Simulation summary

| Formula | Symmetry | Case | Method | Remark | Result |
|---|---|---|---|---|---|
| substitutional As on the Ga site near the interface of Al2O3 on cation-terminated In0.5Ga0.5As(001) | - | 9.3 Å deep in In0.5Ga0.5As, measured from interface 2, its cation-terminated (001) bottom face adjoining Al2O3 | hybrid DFT (HSE06) | one site in one model; this method missed its lab check | defect transition level (+2/+1) above EV of In0.5Ga0.5As 0.14 eV; defect transition level (+1/0) above EV of In0.5Ga0.5As 0.45 eV |
| α-cristobalite SiO2(101) at a surface fluorine density of 4.9 nm⁻² | - | ligand transfer F* + BI3 → I* + BFI2, which hands I to a top Si atom (originally bonded to 3 O and 1 F), in-plane supercell area: 1.63 nm2 | transition-state theory on ωB97M-V//r2SCAN+rVV10 | r2SCAN+rVV10 missed its lab check on barriers | log10 of the pseudo-first-order rate constant in s⁻¹ per free site, from the gas at 1 Torr and 150 °C -12.4; log10 of the pseudo-first-order rate constant in s⁻¹ per free site, from the gas at 1 Torr and 250 °C -10.0; log10 of the pseudo-first-order rate constant in s⁻¹ per free site, from the gas at 1 Torr and 350 °C -8.4; log10 of the rate constant (s⁻¹) from the adsorbed state at 150 °C -4.8; log10 of the rate constant (s⁻¹) from the adsorbed state at 250 °C -1.6; log10 of the rate constant (s⁻¹) from the adsorbed state at 350 °C 0.6 |
| HfZrO4 | Pc | Sc on Hf's site, polar orthorhombic phase, Hf and Zr in alternate (001) planes, charge +1, spin 1, about C1 symmetry, nucleus: Zr with 7 O at 2.10 to 2.24 Å, 2.16 Å from the atom with the most spin | hybrid DFT (HSE06) | a lower, rearranged state exists | quadrupole interaction constant eQV_zz/h for zirconium-91 16.7 MHz; ηQ 0.20; net spin within the atom's Voronoi cell -0.014 electrons; integrated s spin density inside the atomic PAW sphere -0.003 electrons; p-projected spin magnetization within the atom's PAW sphere -0.001 electrons; d-projected spin magnetization within the atom's PAW sphere -0.010 electrons |
| zinc-blende GaAs | F-43m | Bi on Ga's site, net spin 0 μB at charge +2 and 1 μB at charge +1 | hybrid DFT (HSE06) | from an extrapolated curve; such barriers missed their lab check, and real ones can be far lower | classical electron capture barrier at charge +2 from the configuration coordinate diagram 1.30 eV |
| bare Ir(111) | - | C atom (bonded to 3 H and Al; C-Al 1.98 Å) of intact adsorbed AlHMe2, coverage 0.98 per nm² | RPBE ΔSCF on r2SCAN+rVV10 geometries | its lab check passed, but had no case like this; at best metastable, as a reacted form is lower | EB(C 1s) (EF = 0, calibrated to one experimental line) 283.08 eV |
| amorphous oxide of In and Ga in the atomic ratio 1:1 | - | 12 O atoms (those within 4 Å of the defect) at an O vacancy (charge +2; the missing O was bonded to 1 In and 2 Ga; nearest metals Ga at 1.9 Å, Ga at 2.1 Å, In at 2.4 Å, In at 3.4 Å and In at 3.6 Å) | DFT (r2SCAN) | not checked against measurements; a learned potential made the glass; without the cell's charged background, about 0.2 eV higher per unit of positive charge | average defect-induced change in the initial-state O 1s binding energy of the same atoms 0.39 eV |
| amorphous In-Ga-Zn-O (In:Ga:Zn = 3:2:1) | - | O atom (bonded to 3 In and 1 Zn; 1.65 Å from the defect) at interstitial H (charge +1; as a hydroxyl; nearest metals Ga at 2.4 Å, Zn at 2.4 Å, Zn at 2.6 Å, In at 2.6 Å and In at 2.7 Å) | LAK on r2SCAN geometries | such values missed their lab check; a learned potential made the glass | ¹⁷O quadrupole coupling C_Q (eQV_zz/h) 4.34 MHz |
| Mo diffusion along the (11-22)[1-100] symmetric tilt grain boundary in hcp Ru | - | - | DFT (PBEsol) | the same calculation in r2SCAN missed its lab check | energy of the segregated solute minus that at its most stable site in bulk Ru -0.17 eV |
| amorphous HfO2 surface model (OH coverage = 6.7 nm⁻²) | - | band of the O-H stretch of OH bonded to two Hf (the higher in wavenumber of 2 such; one mode per cell) at the reacting site before the step O-H* + O-HfCl3* → (O)2HfCl2* + HCl (earlier: HfCl4 binds at O-H and loses Cl as HCl), slab model with a cell area of 1.2 nm² | DFT (PBEsol) | not checked against measurements; one small patch, and a learned potential made the glass | infrared intensity per cell for polarization perpendicular to the surface 20 km/mol |
| interstitial Fe in organosilicate glass (SiCOH) with a methyl-to-Si ratio of 1 | - | charge state +2, EF at midgap, averaged over the lowest-energy site of each cell | PBEsol on r2SCAN geometries | not checked against measurements; the glass is a bond-switching model | solution energy with respect to elemental bulk Fe 5.20 eV; solution energy relative to a free iron atom -0.46 eV |
| clean Ta(110) single-crystal surface | - | ordered monolayer of the phosphonic acid C2H7O3P (R-PO(OH)2 → RPO3H* + ½ H2, R = ethyl), coverage 5.21 molecules nm⁻², 2 per surface cell | optB88-vdW on rev-vdW-DF2 geometries | not checked against measurements; noisy by about 0.05 eV | work function of the unfunctionalized surface 4.99 eV |
| gas-phase dissociation Al(CH2Ph)Cl2 → Al(CH2Ph)Cl + Cl | - | - | CCSD(T)//ωB97X-D3(BJ) | not checked against measurements | energy required to break the bond at T = 0 K 5.08 eV |
| amorphous In-Ga-Zn-O (In:Ga:Zn = 1:4:1) | - | O atom (bonded to 2 In and 1 Ga; 3.74 Å from the defect) at interstitial H (charge -1; as a hydroxyl; nearest metals Ga at 2.5 Å, Ga at 2.5 Å, Ga at 2.7 Å, Ga at 2.9 Å and Zn at 2.9 Å) | LAK on r2SCAN geometries | such values missed their lab check; a learned potential made the glass; metals trap two of the electrons, and in HSE06 such forms are almost never as stable as charge +1; includes a lasting rearrangement of the glass | ¹⁷O quadrupole coupling C_Q (eQV_zz/h) 5.74 MHz |
| wurtzite AlN with In on 4.17% of the cation sites and Lu on 4.17% of the cation sites | - | stress-free, one quasi-random Al44In2Lu2N48 cell, lowest unconstrained path found for polarization reversal in 48 formula units | DFT (r2SCAN) | not checked against measurements | ferroelectric switching energy barrier 81.8 meV per formula unit |
| a single Au adatom on Ag(111) under 3% of biaxial tension | - | - | transition-state theory on PBEsol with r2SCAN+rVV10's prefactor | not checked against measurements | k_hop per path along the easiest direction (T = 25 °C) 2.9e+10 s⁻¹; k_hop per path along the easiest direction (T = 100 °C) 6.2e+10 s⁻¹ |
| Ga vacancy near the interface of SiO2 on the polar faces of GaN | - | depth 0.6 Å in GaN, interface 1 = Ga-polar (0001) GaN meeting SiO2, 3 N + 1 O nearest neighbours | hybrid DFT (HSE06) | one site in one model; a metastable level; a nearby site is lower; a lower state of another sort isn't counted; includes a wider rearrangement of the stack; this method missed its lab check | position of the vertical -1 → -2 level above the top of the valence band of GaN 2.80 eV; relaxation energy after the vertical transition from charge -1 to -2 0.77 eV; position of the vertical -2 → -1 level above the top of the valence band of GaN 1.37 eV; relaxation energy after the vertical transition from charge -2 to -1 0.67 eV; ΔQ between the relaxed geometries of charge states -1 and -2 2.1 amu^½ Å |